Calculated properties

PBE predicts that TaGeSi (I4mm) (under uniaxial strain of -1% in the [110] direction) has a mean transverse strain of 0.119 %.
PBE predicts that ordered Mg0.5Zn0.5O (P3m1) (under uniaxial strain of +0.8% in the [0001] direction) has a mean transverse strain of -0.240 %.
PBEsol predicts that ordered Hf0.5Zr0.5O2 (I4_1/a) (under uniaxial strain of +1.2% in the [001] direction) has a mean transverse strain of -0.127 %.
PBEsol gives ordered HgSe0.5Te0.5 (P3m1) (under uniaxial strain of +1.2% in the [11-20] direction) a mean transverse strain of -0.447 %.
PBE+D3(BJ) gives PbSi4C7 (P-6) (under uniaxial strain of +1.5% in the [1-100] direction) a mean transverse strain of -0.349 %.
r2SCAN predicts that Ag3Cu3Sn2 (P-6m2) (+2.4% uniaxial strain along [1-100]) has a mean transverse strain of -0.749 %.
PBE predicts that RuCo4Si10 (R-3m) (under uniaxial strain of +3% in the [0001] direction) has a mean transverse strain of -0.940 %.
PBEsol gives Y2Sc2InN5 (R3m) (-2.25% uniaxial strain along [0001]) a mean transverse strain of 0.495 %.
PBEsol gives copper(II) sulfide (P4_2/mmc) (under uniaxial strain of -1.6% in the [100] direction) (remark: doubtful) a mean transverse strain of 0.347 %.
r2SCAN gives TiCrCSi (R3m) (under uniaxial strain of -4.5% in the [0001] direction) a mean transverse strain of 1.754 %.
PBEsol gives hexagonal gadolinium oxide (under uniaxial strain of -3% in the [1-100] direction) a mean transverse strain of 1.404 %.
PBE predicts that FeCoPtNi5 (P4/mmm) (under uniaxial strain of +1.2% in the [110] direction) has a mean transverse strain of -0.349 %.
PBEsol predicts that NiAs-type molybdenum mononitride (under uniaxial strain of +1% in the [0001] direction) has a mean transverse strain of -0.307 %.
PBE predicts that D022-TiGa3 (I4/mmm) (-3% uniaxial strain along [110]) has a mean transverse strain of 0.421 %.
PBE gives NbAl5 (P6_322) (under uniaxial strain of -0.8% in the [0001] direction) a mean transverse strain of 0.304 %.
r2SCAN+D3(BJ) gives NbReS2Se2 (P-6m2) (under uniaxial strain of -2% in the [1-100] direction) a mean transverse strain of 0.714 %.